Compound & Space group & Functional & Result & experiment \\
\hline
Ta$_{3}$Sb$_{5}$O$_{16}$ & No. 2 & r2SCAN & mass per unit volume 7.21 g/cm3; cohesive energy per atom 5.57 eV atom⁻¹ & - \\
Pd5Sb & Cmmm & r2SCAN & mass per unit volume 11.50 g/cm3; E$_{hull}$ (compound itself excluded from the hull) 23 meV/atom; cohesive energy per atom 4.13 eV atom⁻¹; DOS(E$_{F}$) 0.54 per eV per atom & - \\
magnesium cadmium zinc sulfide (Mg$_{2}$CdZnS$_{4}$) & No. 121 & r2SCAN & mass per unit volume 3.29 g/cm3; E$_{hull}$ (compound itself excluded from the hull) 20 meV/atom; cohesive energy per atom 3.48 eV atom⁻¹ & - \\
Co$_{3}$Ni intermetallic & No. 223 & r2SCAN & mass per unit volume 9.02 g/cm3; E$_{hull}$ (compound itself excluded from the hull) 108 meV/atom; cohesive energy per atom 4.62 eV atom⁻¹; DOS(E$_{F}$) 1.02 per eV per atom & - \\
CsVB$_{2}$O$_{6}$ & No. 36 & r2SCAN & mass per unit volume 3.01 g/cm3; E$_{hull}$ (compound itself excluded from the hull) 85 meV/atom; cohesive energy per atom 5.97 eV atom⁻¹ & - \\
vanadyl molybdate & No. 62 & r2SCAN & mass per unit volume 4.05 g/cm3; E$_{hull}$ (compound itself excluded from the hull) 49 meV/atom; cohesive energy per atom 5.78 eV atom⁻¹ & - \\
nickel perrhenate & No. 164 & r2SCAN+U+rVV10 & mass per unit volume 5.57 g/cm3; E$_{hull}$ (compound itself excluded from the hull) -95 meV/atom & - \\
Mg3Ti2C & P63/mmc & r2SCAN & mass per unit volume 2.85 g/cm3; E$_{hull}$ (compound itself excluded from the hull) 3 meV/atom; cohesive energy per atom 4.06 eV atom⁻¹; DOS(E$_{F}$) 0.39 per eV per atom & - \\
hafnium titanium oxide (Hf$_{2}$TiO$_{6}$) & No. 15 & r2SCAN & mass per unit volume 8.37 g/cm3; cohesive energy per atom 7.43 eV atom⁻¹ & - \\
rocksalt tin(II) telluride & No. 225 & r2SCAN+rVV10 & mass per unit volume 6.46 g/cm3; E$_{hull}$ (compound itself excluded from the hull) -39 meV/atom; cohesive energy per atom 3.27 eV atom⁻¹ & density = 6.45 g/cm³ (cubic), cohesive energy = 2.94 eV per atom (heats of formation) \\
terbium zirconium nitride (Tb$_{4}$Zr$_{2}$N$_{5}$) & No. 166 & r2SCAN & mass per unit volume 8.77 g/cm3; E$_{hull}$ (compound itself excluded from the hull) 41 meV/atom; DOS(E$_{F}$) 0.35 per eV per atom & - \\
sodium yttrium carbide (NaY$_{11}$C$_{6}$) & No. 8 & r2SCAN & mass per unit volume 4.23 g/cm3; E$_{hull}$ (compound itself excluded from the hull) 89 meV/atom; cohesive energy per atom 5.43 eV atom⁻¹; DOS(E$_{F}$) 0.39 per eV per atom & - \\
thallium lead trichloride & No. 62 & r2SCAN+rVV10 & mass per unit volume 5.61 g/cm3; E$_{hull}$ (compound itself excluded from the hull) 42 meV/atom; cohesive energy per atom 3.21 eV atom⁻¹ & - \\
Pb2Bi23MnThTeSe18S3 & P1 & r2SCAN+rVV10 & mass per unit volume 7.97 g/cm3; E$_{hull}$ (compound itself excluded from the hull) 46 meV/atom; cohesive energy per atom 3.20 eV atom⁻¹; DOS(E$_{F}$) 0.15 per eV per atom & - \\
germanium monosulfide & No. 59 & r2SCAN+rVV10 & mass per unit volume 3.66 g/cm3; E$_{hull}$ (compound itself excluded from the hull) 45 meV/atom; cohesive energy per atom 3.82 eV atom⁻¹ & GeS (Pnma): cohesive energy = 715 kJ/mol (heats of formation); GeS (amorphous): density = 3.31 g/cm³ (red-brown form, specific gravity) \\
Ba$_{4}$Ge$_{3}$O$_{10}$ & No. 5 & r2SCAN & mass per unit volume 5.38 g/cm3; E$_{hull}$ (compound itself excluded from the hull) 41 meV/atom; cohesive energy per atom 5.38 eV atom⁻¹ & - \\